According to r2SCAN, Ti3Ca on amorphous ZrO2 (remark: a learned potential made the glass) has a separated-electrode WF of 3.061 eV and a work of separation with slabs frozen at the interface geometry of 3.892 J/m2.
According to HSE06 + SOC, In0.75Al0.25P/Al0.125Ga0.875As on GaAs(001) has a conduction-band edge of the second layer above that of the first layer of -0.123 eV, a valence-band edge of the first layer above that of the second layer of -0.440 eV, a calculated E_g(first layer) of 2.002 eV and a calculated E_g(second layer) of 1.439 eV.
According to r²SCAN with HSE06 band edges, a TiSi contact on H-terminated diamond(110) (remark: this method failed its lab check) has an n-SBH of 4.77 eV and a p-SBH of 0.53 eV.
According to HSE06, Bi in place of Ge or Si at the interface of Ge on Si(001) (1.69×10¹⁴ per cm²) has a solute segregation energy ΔE_seg referenced to a bulk-like site in Si of 0.02 eV, a solute segregation energy ΔE_seg referenced to a bulk-like site in Ge of -0.07 eV and a transfer energy from bulk Si to bulk Ge of 0.09 eV.
According to r²SCAN+rVV10, Pm-3m CuAu3(100) on F-43m BN(100) (remark: this method failed a lab check: work of separation) has a work of separation per unit area of 1.97 J/m2.
At the r2SCAN level, an Ag3In contact on 4H-SiC(000-1) shows an interfacial energy σ of 1.82 J/m2.
At the HSE06 + SOC level, the In0.75Al0.25As0.375Sb0.625/In0.25Al0.375Ga0.375Sb heterojunction on a (110) In0.25Al0.75Sb substrate shows a conduction-band edge of the second layer above that of the first layer of 0.483 eV, a valence-band edge of the first layer above that of the second layer of -0.118 eV, a calculated E_g(first layer) of 0.455 eV and a calculated E_g(second layer) of 0.820 eV.
According to r²SCAN+rVV10, a Hf5Si3(10-10)/RbSmO2(10-14) junction (remark: this method failed a lab check: work of separation) has a work of separation per unit area of 1.38 J/m2.
At the r²SCAN+rVV10 with HSE06 band edges level, Fe(110) on top of HfO2(100) (polar orthorhombic hafnia type) shows an n-SBH of 1.89 eV.
At the r²SCAN+rVV10 with HSE06 band edges level, a Mo0.25W0.75Se2/WSSe van der Waals heterostructure shows a conduction-band edge of the top layer above that of the bottom layer of -0.265 eV.
According to r²SCAN+rVV10 with HSE06 band edges, the SrPd2(111)/Si2N2O(100) contact (remark: this method failed a lab check: a barrier's change between two metals on one substrate) has an n-SBH of 3.89 eV and a p-SBH of 2.76 eV.
According to r²SCAN+rVV10, a PtSi(100)/TlInTe2(110) junction has a shortest nearest-neighbour distance across the interface of 2.59 Å and an interfacial dipole of 1.02 eV.